CaZrO3 [R-3], (0001) surface, 10.1 Å film / DFT-HSE06 / avg. NN distance rNN: 2.094 angstrom / separation of the film's two opposite outermost atomic planes: 8.582 angstrom / shortest interatomic distance d_min: 2.033 angstrom